Computed values

Within transition-state theory on r²SCAN+rVV10, the etch step (*Si)2(*SiH)SiF + H2O(g) → (*Si)(*SiH)SiF(OH) + *SiH (H2O breaking the Si-Si back bond) on (2×1) Si(100) with H on every dimer atom, one each (lateral cell area of 1.18 nm²) (remark: this method missed its lab check on barriers) is found to have a log10 of the gas-surface reaction rate per open site in s⁻¹ at 1 Torr and 25 °C, gas phase as the initial state of -14.5, a log10 of the gas-surface reaction rate per open site in s⁻¹ at 1 Torr and 250 °C, gas phase as the initial state of -7.3, a log10 of the gas-surface reaction rate per open site in s⁻¹ at 1 Torr and 600 °C, gas phase as the initial state of -3.3, a log10 of the unimolecular rate constant in s⁻¹ at 25 °C, adsorbed state to transition state of -10.1, a log10 of the unimolecular rate constant in s⁻¹ at 250 °C, adsorbed state to transition state of -0.9 and a log10 of the unimolecular rate constant in s⁻¹ at 600 °C, adsorbed state to transition state of 4.0.
The etch step (*O)SiF3 + HCl(g) → *OH + SiClF3(g) (HCl breaking the last Si-O back bond; once the site has reacted with 1 HF) on amorphous SiO2 with 4.1 OH per nm² (at a site where one Si atom starts bonded to F at 1.56, F at 1.57, F at 1.57, O at 1.59 Å, 1.45 nm² cell) was studied in transition-state theory on HSE06-D3(BJ)//r²SCAN+rVV10 (remark: r2SCAN+rVV10 missed its lab check on barriers; one patch of a glass that a learned potential made; one site of one small amorphous model; the surface is metastable, as it has a lower form), where its log10 of the gas-surface reaction rate per open site in s⁻¹ at 1 Torr and 25 °C, gas phase as the initial state equals -15.8, its log10 of the gas-surface reaction rate per open site in s⁻¹ at 1 Torr and 250 °C, gas phase as the initial state equals -8.2, its log10 of the gas-surface reaction rate per open site in s⁻¹ at 1 Torr and 600 °C, gas phase as the initial state equals -4.0, its log10 of the unimolecular rate constant in s⁻¹ at 25 °C, adsorbed state to transition state equals -10.9, its log10 of the unimolecular rate constant in s⁻¹ at 250 °C, adsorbed state to transition state equals -1.1 and its log10 of the unimolecular rate constant in s⁻¹ at 600 °C, adsorbed state to transition state equals 4.0.